Q: What does TASK give for an O vacancy with added 2 Cl near the interface of amorphous SiO2 on amorphous InGaZnO4 (model 2) (1.2 Å into the amorphous InGaZnO4 from interface 1) (remark: one site in one model; shallow levels aren't counted; includes a wider rearrangement of the stack)?
A: The stable charge with the Fermi level at the VBM of amorphous InGaZnO4 is 2 e and the stable charge with the Fermi level at the CBM of amorphous InGaZnO4 is 0.00 e.

Task: estimate the TASK result for O interstitial near the amorphous Al2O3/amorphous InGaZnO4 interface (inside the amorphous Al2O3 film, 5.0 Å off interface 2, 0 state bonded to 2 aluminum and 1 oxygen, -2 state bonded to 3 aluminum) (remark: one site in one model; shallow levels aren't counted).
Answer: stable charge with the Fermi level at the VBM of amorphous InGaZnO4 0.00 e and stable charge with the Fermi level at the CBM of amorphous InGaZnO4 -2 e